Computed values

| crystal | system | theory | remark | Ga 2p3/2 binding energy shift relative to the substrate peak [eV] |
|---|---|---|---|---|
| a-InGaZnO4 (6.9 OH/nm²) | surface Ga atom (bonded to 3 O, and to O of the adsorbate; 1.3 Å below the adsorbate-free surface's top heavy atom) beside intact adsorbed CO2, coverage 0.86 per nm² | PBEsol ΔSCF on r2SCAN+rVV10 geometries | its lab check passed, but had no case like this; one small patch, and a learned potential made the glass; the surface is metastable, as it has a lower form; at best metastable, as a reacted form is lower; a bond of the surface opens | 0.72 |